Calculated properties

compound & system & functional & remark & result \\
\hline
Pca2_1 ZrO₂:Ta with 12.5% Ta and 3.12% charge-compensating vacancies, both on the cation sublattice & no applied stress, random alloy modelled by one Zr₂₇Ta₄O₆₄ SQS, single-domain, axis convention: 1 the longest axis, 3 parallel to P on the fluorite-referenced branch & r²SCAN+rVV10 & not checked against measurements & elastic tensor component C11 350 GPa; elastic tensor component C22 364 GPa; elastic tensor component C33 349 GPa; elastic tensor component C23 116 GPa; elastic tensor component C13 102 GPa; elastic tensor component C12 134 GPa \\
wurtzite Al0.67Sc0.33N with B on 16.7% of the cation sites & (0001) film at -1% biaxial strain, one quasi-random Al24Sc16B8N48 cell, single domain & PBEsol & not checked against measurements & elastic tensor component C11 278 GPa; elastic tensor component C12 152 GPa; elastic tensor component C13 125 GPa; elastic tensor component C33 205 GPa; elastic tensor component C44 85 GPa \\
polar orthorhombic (Pca21) Hf0.5Zr0.5O2 with Lu on 12.5% of the cation sites and Ta on 12.5% of the cation sites & stress-free, one quasi-random Hf12Zr12Lu4Ta4O64 cell, single domain, axis 1 the long one and 3 along the polarization as counted from fluorite & r²SCAN+rVV10 & not checked against measurements & elastic tensor component C11 370 GPa; elastic tensor component C22 390 GPa; elastic tensor component C33 375 GPa; elastic tensor component C23 126 GPa; elastic tensor component C13 108 GPa; elastic tensor component C12 144 GPa \\
polar orthorhombic (Pca21) HfO₂ & stress-free, single domain, axis 1 the long one and 3 along the polarization as counted from fluorite & HSE06 & not checked against measurements & elastic tensor component C11 385 GPa; elastic tensor component C22 425 GPa; elastic tensor component C33 417 GPa; elastic tensor component C23 134 GPa; elastic tensor component C13 109 GPa; elastic tensor component C12 146 GPa \\
wurtzite GaN with As on 2.08% of the anion sites & stress-free, Ga48N47As cell, single domain & r2SCAN & not checked against measurements & elastic tensor component C11 352 GPa; elastic tensor component C12 128 GPa; elastic tensor component C13 92 GPa; elastic tensor component C33 389 GPa; elastic tensor component C44 95 GPa \\
Mg-doped polar orthorhombic ZrO₂ (Pca2₁) with Mg on 6.25% of cation sites and charge-compensating vacancies on 3.12% of O sites & (001)-oriented film, ε = 0% (biaxial), one Zr₃₀Mg₂O₆₂ special quasirandom structure, monodomain, x1 along the long cell axis, x3 along P referenced to fluorite & r²SCAN+rVV10 & not checked against measurements; the polar phase is strongly distorted & elastic tensor component C11 276 GPa; elastic tensor component C22 386 GPa; elastic tensor component C33 384 GPa; elastic tensor component C23 129 GPa; elastic tensor component C13 88 GPa; elastic tensor component C12 128 GPa \\
polar orthorhombic (Pca21) Hf0.5Zr0.5O2 with Ge on 6.25% of the cation sites & (111) film at +2% biaxial strain, one quasi-random Hf15Zr15Ge2O64 cell, single domain, axis 1 the long one and 3 along the polarization as counted from fluorite & PBEsol & not checked against measurements & elastic tensor component C11 222 GPa; elastic tensor component C22 346 GPa; elastic tensor component C33 350 GPa; elastic tensor component C23 114 GPa; elastic tensor component C13 55 GPa; elastic tensor component C12 82 GPa \\
wurtzite AlN co-doped with Mg (16.7% of cation sites) and Si (16.7% of cation sites) & zero stress, one Al₃₂Mg₈Si₈N₄₈ special quasirandom structure (SQS), single-domain & r2SCAN & not checked against measurements & elastic tensor component C11 373 GPa; elastic tensor component C12 130 GPa; elastic tensor component C13 103 GPa; elastic tensor component C33 347 GPa; elastic tensor component C44 114 GPa \\